Computed values

With HSE06, we obtain for a titanium interstitial in ferroelectric orthorhombic ZrO2 (remark: a lower state may be missing; less sure for a partly filled d or f shell; a charge may not be stable; the host's gap may be too narrow; this method missed its lab check) a charge-state transition level (+2/+1) referenced to the VBM of 4.18 eV, a charge-state transition level (+2/+1) under the CBM of 1.35 eV, a charge-state transition level (+1/0) referenced to the VBM of 4.37 eV and a charge-state transition level (+1/0) under the CBM of 1.16 eV. Calculations on Re on Ga's site in InGaZnO4 [P2/m] (with its cations ordered, in its lowest form at each charge) with HSE06 (remark: not checked against measurements) yield a charge-state transition level (+3/+2) referenced to the VBM of 1.16 eV, a dε(+3/+2)/dP, referenced to the VBM of -33 meV/GPa and a pressure coefficient of the (+3/+2) transition level relative to the conduction band, as depth below the CBM of 56 meV/GPa. Calculations on a fluorine atom occupying an oxygen lattice site paired with a hydrogen interstitial in α-quartz GeO2 [P3_121, No. 152] (global-minimum configuration found for each charge state) with DD-r2SCAN (remark: the pair may not be bound; not checked against measurements) yield a charge-state transition level (+2/0) referenced to the VBM of 4.65 eV, a dε(+2/0)/dP, referenced to the VBM of 56 meV/GPa and a pressure coefficient of the (+2/0) transition level relative to the conduction band, as depth below the CBM of -8 meV/GPa. With HSE06, we obtain for an iron atom occupying a boron lattice site in cubic BN [F-43m, No. 216] (global-minimum configuration found for each charge state) (remark: not checked against measurements) a charge-state transition level (0/−1) referenced to the VBM of 3.22 eV, a dε(0/-1)/dP, referenced to the VBM of 3 meV/GPa and a pressure coefficient of the (0/-1) transition level relative to the conduction band, as depth below the CBM of 0 meV/GPa. Calculations on Pt atom adsorbed on the surface of a freestanding 1T-PtSe2 monolayer with HSE06 (remark: such values missed their lab check) yield a charge-state transition level (+1/0) referenced to the VBM of 0.29 eV, a charge-state transition level (+1/0) under the CBM of 1.69 eV, a vacuum-referenced (+1/0) charge transition level of -5.85 eV, a charge-state transition level (0/−1) referenced to the VBM of 1.79 eV, a charge-state transition level (0/−1) under the CBM of 0.19 eV and a vacuum-referenced (0/-1) charge transition level of -4.34 eV. With r2SCAN with HSE06 band edges, we obtain for N on C's site in B4C [Cm] (on the 2a site with 4 B neighbours at a mean 1.56 Å) (remark: the host's gap may be too narrow; this method missed its lab check) a charge-state transition level (+1/−1) referenced to the VBM of 2.70 eV and a charge-state transition level (+1/−1) under the CBM of 1.09 eV. Calculations on C on S's site in free-standing monolayer WSSe (Janus 2H) with r2SCAN+rVV10 (remark: such values missed their lab check) yield a charge-state transition level (+1/0) referenced to the VBM of -0.29 eV, a charge-state transition level (+1/0) under the CBM of 2.14 eV, a vacuum-referenced (+1/0) charge transition level of -5.96 eV, a charge-state transition level (0/−1) referenced to the VBM of 1.23 eV, a charge-state transition level (0/−1) under the CBM of 0.62 eV and a vacuum-referenced (0/-1) charge transition level of -4.43 eV. With rev-vdW-DF2, we obtain for Cl atom adsorbed on the surface of a freestanding 1T-SnSe2 monolayer (remark: a carrier spreads over the cell; one charge is never the lowest in HSE06 (negative U); its spin or shape changed in this method; such values missed their lab check) a charge-state transition level (+1/0) referenced to the VBM of 0.38 eV, a charge-state transition level (+1/0) under the CBM of 0.34 eV, a vacuum-referenced (+1/0) charge transition level of -5.80 eV, a charge-state transition level (0/−1) referenced to the VBM of 0.91 eV, a charge-state transition level (0/−1) under the CBM of -0.20 eV and a vacuum-referenced (0/-1) charge transition level of -5.26 eV.